Simulation summary

1. NbOBr2 (C2): HSE06 calculated E_gap 1.8 eV
2. B3AsO6 (C2): HSE06 calculated E_gap 6.2 eV
3. KNaMgTe2 (Ima2): PBE calculated E_gap 2.1 eV
4. NaMn2SbTe (I41md): HSE06 calculated E_gap 1.4 eV
5. Li2ZrAu (F-43m): r2SCAN calculated E_gap 0.0 eV
6. Cr6NiPt (Pm-3): r2SCAN calculated E_gap 0.0 eV
7. Al3SbSe4 (P21/m): r2SCAN+rVV10 calculated E_gap 1.4 eV
8. Na4ScO2F3 (R-3m): HSE06 calculated E_gap 6.1 eV
9. CaCdSn (P-62m): HSE06 calculated E_gap 0.0 eV
10. Cs2LiGdCl6 (Fm-3m): PBE calculated E_gap 2.8 eV
11. KAcSiS4 (P21/m): HSEsol calculated E_gap 3.7 eV
12. WCoSi (Cmcm): r2SCAN calculated E_gap 0.0 eV
13. ditellurium pentoxide (P21): r2SCAN calculated E_gap 2.4 eV
14. CsKHgSe2 (Pmc21): r2SCAN+rVV10 calculated E_gap 2.1 eV
15. antiperovskite manganese copper nitride: r2SCAN calculated E_gap 0.0 eV
16. K2PdBrF3 (Amm2): evGW0 calculated E_gap 4.6 eV
17. BaCuP (P213): r2SCAN+rVV10 calculated E_gap 1.0 eV
18. Ce3B2N4 (Immm): PBE calculated E_gap 0.0 eV
19. BBO (Aea2), start: r²SCAN: GW (G0W0@r2SCAN) calculated E_gap 7.6 eV; vs experiment: BaB2O4 (β, R3c): band gap = 6.24 eV (single crystal, 298 K, indirect, optical absorption edge)
20. rubidium uranate (I4/mmm): HSE06 calculated E_gap 3.8 eV
21. NaAgIn2S4 (P2/m): HSE06 calculated E_gap 1.2 eV
22. KLiPbO2 (Cm): HSE06+D3 calculated E_gap 3.6 eV
23. Sc6Sn2As (P-62m): HSE06 calculated E_gap 0.0 eV
24. AgMnF3 (C2/m): r2SCAN+U calculated E_gap 1.4 eV